Computed values

Q: What does PET-MAD-S 1.6+D3(BJ) (machine-learned potential) give for SrMgZn$_2$H$_7$F (Amm2, no. 38)?
A: The formation energy is -0.5 eV/atom.

Task: estimate the SevenNet-0+D3(BJ) (machine-learned potential) result for SrMgPO4F (C2/c).
Answer: formation energy -3.1 eV/atom

Q: What does r²SCAN give for W3TaGeSi7 (P4mm)?
A: The formation energy is -0.3 eV/atom.

Q: What does GGA-PBEsol give for Ti2ZnAl3 (R-3m)?
A: The formation energy is -0.3 eV/atom.